Simulation summary

Formula & Case & Method & Remark & log10 of the uptake rate ratio of Mo(110) to Si$_3$N$_4$ at 150 °C & log10 of the uptake rate ratio of Mo(110) to Si$_3$N$_4$ at 250 °C \\
\hline
pristine Mo(110) compared with an amorphous Si$_3$N$_4$ surface carrying 4.3 NH$_2$ and 4.3 NH groups per nm² & initial uptake of bis(tert-butylimido)bis(dimethylamido)molybdenum after the inhibitor acetylacetone (enol) (100 Pa; a layer with a one-molecule gap in each cell wherever it stays), p$_{precursor}$ = 10 Pa & transition-state theory on r2SCAN+rVV10 (no better than guessing on published processes) & this method missed its lab check on sticking probabilities; first steps on ideal surfaces, not a film's selectivity; one patch of a glass that a learned potential made; the slab has a lower form; this approach missed its lab check on selectivity; uptake on Mo(110) may be too low & -15.3 & -12.9 \\